First-principles data

- tetragonal WSi2 (tungsten silicide) [I4/mmm, tetragonal], Si_W–V_W defect complex: PBEsol + transition-state theory with r²SCAN vibrations (remark: the same calculation in r2SCAN missed its lab check on diffusion in compounds; a lower path may exist) log10 of the defect's own diffusion coefficient in cm²/s at 300 °C (along c) -59.6
- (001)-oriented polar orthorhombic Hf0.5Zr0.5O2 (space group Pca2_1) between short-circuited (110)-oriented tungsten electrodes, 8 cation planes thick, ordered alloy, bcc W strained to fit the film, abrupt single-domain model, polarization counted from cubic fluorite, with Mo in place of all the outermost cations and 1 O added for each outermost cation at its top interface, at the bottom electrode: LDA on r²SCAN+rVV10 geometries (remark: the same calculation in r2SCAN+rVV10 missed its lab check; sensitive to spin; includes any change in the interface's bonding) change in the electron barrier on polarization switching (pointing away from the electrode minus toward it) -0.41 eV
- in-plane diffusion of the O vacancy within the (-101) twin boundary in monoclinic HfO2, charge 0: DD-PBE0 (remark: the same calculation in r2SCAN missed its lab check; not relaxed in its magnetic state) segregation energy from the same defect in bulk HfO2 (negative if bound) -0.16 eV
- MgF2(110) slab, ligand transfer F* + AlCl(CH3)2 → Cl* + AlF(CH3)2, which hands Cl to a top Mg atom (originally bonded to 5 F), 1.58 nm² cell: r²SCAN+rVV10 (remark: not checked against measurements) adsorption energy before reaction (negative if bound) -1.97 eV
- reaction MoCp(CO)2(NO)* → Mo(cyclo[CCHCHCHCH])(CO)2(NO)* + H* on Mo(110) precovered with 11.4 O per nm², 1.75 nm² cell: optB88-vdW//rev-vdW-DF2 (remark: the same calculation in rev-vdW-DF2 missed its lab check on clean surfaces' barriers; the layer has a lower arrangement that the search missed; the layer rearranges into a higher form than its reference, and a lower one may exist) energy of the transition state relative to the gas-phase reactant -1.60 eV, energy of the transition state less that on the clean surface, both relative to the gas 2.32 eV
- amorphous InGaZnO4 with a surface OH density of 6.9 nm⁻², gain peak (mostly the O-H stretch of OH bonded to Ga) in the infrared difference spectrum (after less before, reacting groups only, field normal to the surface, 20 cm-1 line width) of the step O-AlCl2* + H2O → O-AlCl(OH)* + HCl (earlier: AlCl3 monomer binds at O-H and loses Cl as HCl), 1.2 nm² cell: r²SCAN+rVV10 (remark: not checked against measurements; one small patch, and a learned potential made the glass; noisy force constants; the product may have lower forms) infrared intensity gained (per cell, as that of one line of the same height) 5.0 km/mol
- dissociation of adsorbed NbCl5 into NbCl4* and Cl* on Si-terminated NbSi2(10-12) bearing 6.5 CH3 per nm², 1.53 nm² cell: harmonic transition-state theory on RPBE//rev-vdW-DF2 (remark: the surface itself rearranges; includes a transfer of charge that depends on the cell, and is probably overstated; the layer rearranges into a higher form than its reference, and a lower one may exist; may include a further rebuilding of the surface; getting through the layer probably has a higher barrier; may be too fast, as any rise to the separated fragments isn't counted) log10 of the forward rate constant in s⁻¹ (200 °C) -23.8, log10 of the forward rate constant in s⁻¹ (300 °C) -17.9, log10 of the forward rate constant in s⁻¹ (400 °C) -13.8
- gas-phase ligand-exchange TS for SiH3F + BH3 → SiH4 + BH2F, singlet path: ωB97X-D3(BJ) magnitude of the imaginary frequency 340 cm-1, Si-B distance (additional bond between the two reactants) 2.36 Å, Si-B Mayer bond order (additional bond between the two reactants) 0.20, total Hirshfeld charge on the first reactant's atoms 0.10 e